1. KNaPb2As2 (P3m1): hybrid DFT (HSE06) calculated band-gap energy 0.55 eV
2. Au1 Ca2 Ga7 (No. 99): DFT (r2SCAN) closest Ga–Ga contact distance 2.47 Å, minimum gold–gallium bond distance d_min 2.51 Å, minimum calcium–gallium bond distance d_min 3.20 Å, minimum calcium–gold bond distance d_min 3.21 Å
3. O4 Sb1 Ta1 (No. 7): DFT (r2SCAN) electric field gradient (EFG) V_zz at tantalum nuclei -17.0 ×10²¹ V/m², (V_xx − V_yy)/V_zz at the Ta site 0.37, magnitude of e²qQ/h at the Ta site 1303 MHz, highest ν_NQR(Ta) 275 MHz, electric field gradient (EFG) V_zz at antimony nuclei -26.2 ×10²¹ V/m², (V_xx − V_yy)/V_zz at the Sb site 0.13
4. Cl7 In3 Np1 (No. 8): r2SCAN+rVV10 m_e* (DOS) 11 m_0, conduction-band effective DOS at 300 K 8.6e+20 per cm³, CB1–CB2 separation within the CBM spin channel 0.00 eV, energy offset to the CBM of the other spin channel 0.77 eV, hole effective mass 1.1 m_0, valence band DOS mass 1.4 m_0
5. Sr2CaAl2P4 (C2/m): DFT (r2SCAN) electric field gradient (EFG) V_zz at strontium nuclei 0.76 ×10²¹ V/m², (V_xx − V_yy)/V_zz at the Sr site 0.69, magnitude of e²qQ/h at the Sr site 5.59 MHz, highest ν_NQR(Sr) 0.895 MHz, electric field gradient (EFG) V_zz at calcium nuclei 4.07 ×10²¹ V/m², (V_xx − V_yy)/V_zz at the Ca site 0.03
6. C4H4ClN3 (No. 64): r2SCAN + SOC band gap E_g including spin-orbit coupling (r2SCAN) 2.57 eV
7. C4H3N3O (No. 33): r2SCAN + SOC valence-band spin splitting 0.00 meV, energy separation of the spin-split conduction bands 0.00 meV
8. Rb3 S8 U3 Zr1 (No. 166): r2SCAN+rVV10 spontaneous magnetization 0.24 T, spin polarization of the density of states at the Fermi level 92 %
9. Ag3 C6 K1 Mn1 N6 (No. 149): DFT (r2SCAN) electric field gradient (EFG) V_zz at potassium nuclei 0.79 ×10²¹ V/m², (V_xx − V_yy)/V_zz at the K site 0.00, magnitude of e²qQ/h at the K site 1.15 MHz, highest ν_NQR(K) 0.576 MHz, electric field gradient (EFG) V_zz at silver nuclei -33.1 ×10²¹ V/m², (V_xx − V_yy)/V_zz at the Ag site 0.03
10. Au4 Cu1 Sn3 Sr2 (No. 115): DFT (r2SCAN) average net Bader charge per Sr atom 1.45 e, average net Bader charge per Cu atom 0.09 e, average net Bader charge per Au atom -1.00 e, average net Bader charge per Sn atom 0.33 e
11. Br1 Fr2 H1 (No. 166): r2SCAN+rVV10 shifted to the HSE06 gap zero-frequency electronic refractive index 1.71, high-frequency dielectric constant ε_∞ 2.93, refractive index at 589 nm 1.75, Δn (long-wavelength limit) 0.012, birefringence Δn at 589 nm 0.015, Abbe value 23
12. Br6 Ta1 Te2 (No. 2): r2SCAN+rVV10 elastic stiffness C24 -6.0 GPa, elastic stiffness C25 2.3 GPa, elastic stiffness C26 -2.0 GPa, elastic stiffness C34 1.0 GPa, elastic stiffness C35 -0.6 GPa, elastic stiffness C36 -1.4 GPa
13. Ag2 Au1 Ba1 (No. 166): DFT (r2SCAN) electric field gradient (EFG) V_zz at barium nuclei -7.00 ×10²¹ V/m², (V_xx − V_yy)/V_zz at the Ba site 0.00, magnitude of e²qQ/h at the Ba site 40.0 MHz, highest ν_NQR(Ba) 20.0 MHz, electric field gradient (EFG) V_zz at silver nuclei 13.5 ×10²¹ V/m², (V_xx − V_yy)/V_zz at the Ag site 0.00
14. EuNpO4 (R-3m), 151Eu Mössbauer spectrum: DFT (r2SCAN) Eu isomer shift δ (vs. EuF3) -0.5 mm/s
15. C21H17NO (No. 4): r2SCAN+rVV10 m_e*[010] 2.0 m_0, a-axis electron effective mass 18 m_0
16. Cu3 In5 Y2 (No. 72): DFT (r2SCAN) calculated band-gap energy 0.00 eV